- tetragonal HfZrO₄ [P4̄m2, tetragonal], -0.8% biaxial strain in the (001) plane: GW (G0W0 from LDA) computed band gap Eg 6.1 eV
- trigonal HfSnS₂Se₂ [P3m1, trigonal], at 2 GPa: LDA computed band gap Eg 0.4 eV